Calculated properties

Compound; Space group; Method; Remark; Formation energy from the elements [eV/atom]
CuIn₂Sn₂; No. 15; SevenNet-l3i5 (machine-learned potential); -; 0.00
Cu2InScO4; P-3m1; r²SCAN; -; -1.96
Sc₂V₃BiO₉; No. 36; PBE+U; -; -2.76
HfScW₂Mo₂; No. 44; PET-MAD-S 1.6 (machine-learned potential); -; -0.09
ScGaN₂; No. 166; PBEsol; doubtful: it includes the strain energy of another functional's geometry; -1.11
AuCu₂Br₃; No. 156; PBE; doubtful: it includes the strain energy of another functional's geometry; -0.16
CsHgBr3; P63mc; LDA; doubtful: it includes the strain energy of another functional's geometry; -1.30
CdPbTe₂; No. 156; PBE; -; -0.35